When the (110) surface of TiS2 [I-42d] (7.6 Å film) is calculated with GGA-PBEsol (remark: doubtful: the cells may differ in a second way, such as a distortion that only some of them made, so their differences needn't come from the stated change), the specific surface energy is -0.2 J/m². We ran LDA on a (11-20)-oriented hexagonal molybdenum phosphide surface (9.7 Å thick layer) and found that its D(E) averaged from about 0.2 eV below to about 0.2 eV above EF is 0.913 states/eV per atom. When a two-dimensional (2D) nanosheet of ordered InSe0.5S0.5 [R3m] (thickness of 4 layers) is calculated with r2SCAN+D3(BJ) (remark: doubtful), the ionization energy is 5.8 eV. When a (110)-oriented gallium(III) arsenide surface (4.0 Å thick layer) is calculated with MACE-MPA-0+D3(BJ) (machine-learned potential), the specific surface energy is 0.8 J/m². Experiment gives it a surface energy of 0.76 J/m² (single crystal, (110) face, double cantilever beam). When NbW2MoS8 [Pmm2] is calculated with PBE+D3(BJ), the unit-cell parameter a is 3.191 angstrom, the unit cell dimension b is 11.96 angstrom and the lattice parameter c is 5.532 angstrom. We ran revPBE on Cu2Sb-type diiron arsenide and found that its D(E) averaged from about 0.4 eV below to about 0.4 eV above EF is 0.958 states/eV per atom, its spin polarisation in the vicinity of the Fermi level is -52.79 % and its largest single-site spin moment (m_max) is 2.511 μB. As measured, it has an ordered moment of 1.28 μB (for Fe, 290 K, Fe I site). We ran PBE+D3(BJ) on a neutral zinc self-interstitial in MgCd3Zn4O8 [P3m1] (periodic cell with 32 atoms) and found that its calculated highest occupied to lowest unoccupied eigenvalue gap is 0.000 eV. We ran HSE06@PBE on a (010)-oriented gallium niobate surface [Cmmm] (13.4 Å thick layer) and found that its calculated band gap is 3.8 eV. When substitutional rhenium on the molybdenum site in ordered W0.5Mo0.5S2 [P-3m1] (on 1 of 8 sublattice sites) is calculated with PBE+D3(BJ) (remark: doubtful), the total spin moment per cell is 0.500 μB and the largest single-site spin moment (m_max) is 0.135 μB. When the (100) surface of FeB-type HfSi [Pnma] (6.8 Å film) is calculated with LDA, the electron work function is 3.2 eV. We ran PET-MAD-S 1.6 (machine-learned potential) on a (0001)-oriented LaAu3 surface [P63/mmc] (9.4 Å thick layer) and found that its specific surface energy is 1.0 J/m². When the (11-20) surface of PtCoO2 [R-3m] (7.0 Å film) is calculated with MACE-MPA-0 (machine-learned potential), the specific surface energy is 1.0 J/m².